Computed values

SnZn5 in #155 (at 15 GPa) was studied in LDA, where its volume equals 14.0 Å³ per atom.
Within MACE-MPA-0 (machine-learned potential), Fe5Ni in P-3m1 is found to have a formation energy of 0.09 eV per atom.
Within GGA-PBE, ordered Sn0.5Si0.5O2 in #4 (at 6 GPa) is found to have a volume of 12.1 Å³ per atom.
An ultrathin sheet of Nb4SSe4Te3 (+3.2% uniaxial strain along a shortest lattice vector, other dimensions held) was studied in LDA, where its energy relative to the unstrained cell equals 6.928 meV/atom and its uniaxial stress, positive in tension equals 2.232 N/m.
MoSeTe in #160 was studied in GGA-PBEsol, where its calculated band gap equals 0.52 eV.
Within r²SCAN, CMo2P3Ru2 in #156 is found to have a density of 7.854 g/cm³, a mean distance to the nearest neighbour of 2.335 Å, a lattice constant a of 3.218 Å, a lattice constant c of 11.77 Å and a mean distance from the P site to its first shell of neighbours of 2.370 Å.
O6Pb2TiZr in #107 (-0.8% biaxial strain in the (001) plane) was studied in GGA-PBE, where its energy relative to the unstrained cell equals 0.958 meV/atom and its mean in-plane stress, positive in tension equals -1.439 GPa.
ordered W0.5Mo0.5S2 in #187 (at 6 GPa) was studied in PBE+D3(BJ), where its change in volume equals -7.703 %.